First-principles data

1. Cu3 Pt1 [Pm3̄m], cleavage along the (100) plane, Cu₃Au-type, interplanar spacing 1.84 Å at the cut, Cu/Pt mixed layer exposed on one fracture surface, Cu layer on the other: DFT-r2SCAN rigid separation energy (at a rigid opening of 0.15 Å) 0.094 J/m², rigid separation energy (at a rigid opening of 0.3 Å) 0.364 J/m², rigid separation energy (at a rigid opening of 0.45 Å) 0.718 J/m², rigid separation energy (at a rigid opening of 0.6 Å) 1.104 J/m², rigid separation energy (at a rigid opening of 0.8 Å) 1.610 J/m², rigid separation energy (at a rigid opening of 1.05 Å) 2.170 J/m²
2. Cu [Fm-3m], cleavage through a sheet of Cr on Cu sites in the (100) plane, 3.92 Cr per nm² or 1 per 4 primitive cells of the plane, neutral cell, cut between atomic planes 1.79 Å apart: DFT-r2SCAN rigid separation energy (at a rigid opening of 2.2 Å) 3.148 J/m², rigid separation energy (rigidly separated, far apart) 3.498 J/m²
3. Cu1 Zn1 [Pm3̄m], cleavage along the (111) plane, complementary Zn- and Cu-terminated surfaces, initial interplanar distance 0.84 Å at the cleavage plane: DFT-r2SCAN rigid separation energy (at a rigid opening of 1.4 Å) 2.246 J/m², rigid separation energy (at a rigid opening of 1.9 Å) 2.807 J/m², rigid separation energy (at a rigid opening of 2.6 Å) 3.256 J/m², rigid separation energy (at a rigid opening of 3.6 Å) 3.512 J/m², rigid separation energy (rigidly separated, far apart) 3.596 J/m²
4. SiO2 [P41212], cleavage on the (101) plane, α-cristobalite structure, cut between atomic planes 0.43 Å apart, with O outermost on both sides: DFT-r2SCAN rigid separation energy (at a rigid opening of 0.15 Å) 0.215 J/m², rigid separation energy (at a rigid opening of 0.3 Å) 0.686 J/m², rigid separation energy (at a rigid opening of 0.45 Å) 1.246 J/m², rigid separation energy (at a rigid opening of 0.6 Å) 1.810 J/m², rigid separation energy (at a rigid opening of 0.8 Å) 2.502 J/m², rigid separation energy (at a rigid opening of 1.05 Å) 3.227 J/m²
5. iridium [Fm3̄m], (111) cleavage with Y replacing Ir atoms at the fracture plane, 3.91 Y atoms/nm² (1 per 4 primitive surface cells), charge-neutral supercell, cleaved between atomic layers 2.22 Å apart: DFT-r2SCAN rigid separation energy (rigidly separated, far apart) 4.719 J/m²
6. Al2O3 [R-3c], cleavage on the (10-14) plane, corundum-type structure, a cut that shares one atomic plane's atoms between the two sides, with O outermost on both sides: DFT-r2SCAN (remark: this cut was chosen for its relaxed work, and a flat one may break fewer bonds) rigid separation energy (at a rigid opening of 1.05 Å) 3.934 J/m², rigid separation energy (at a rigid opening of 1.4 Å) 4.919 J/m², rigid separation energy (at a rigid opening of 1.9 Å) 5.827 J/m², rigid separation energy (at a rigid opening of 2.6 Å) 6.466 J/m², rigid separation energy (at a rigid opening of 3.6 Å) 6.772 J/m², rigid separation energy (rigidly separated, far apart) 6.863 J/m²
7. iron [Im3̄m], (100) cleavage with Sb replacing Fe atoms at the fracture plane, 3.22 Sb atoms/nm² (1 per 4 primitive surface cells), charge-neutral supercell, cleaved between atomic layers 1.39 Å apart: DFT-PBEsol rigid separation energy (at a rigid opening of 0.25 Å) 0.343 J/m², rigid separation energy (at a rigid opening of 0.45 Å) 0.919 J/m², rigid separation energy (at a rigid opening of 0.59 Å) 1.380 J/m², rigid separation energy (at a rigid opening of 0.65 Å) 1.580 J/m², rigid separation energy (at a rigid opening of 0.9 Å) 2.367 J/m², rigid separation energy (at a rigid opening of 1.4 Å) 3.478 J/m²
8. tungsten disulfide [P6₃/mmc], cleavage along the (0001) plane, 2H phase, cleaved between atomic planes 3.12 Å apart, both surfaces S-terminated: r²SCAN+rVV10 rigid separation energy (at a rigid opening of 0.15 Å) 0.008 J/m², rigid separation energy (at a rigid opening of 0.3 Å) 0.026 J/m², rigid separation energy (at a rigid opening of 0.45 Å) 0.051 J/m², rigid separation energy (at a rigid opening of 0.6 Å) 0.078 J/m², rigid separation energy (at a rigid opening of 0.8 Å) 0.114 J/m², rigid separation energy (at a rigid opening of 1.05 Å) 0.156 J/m²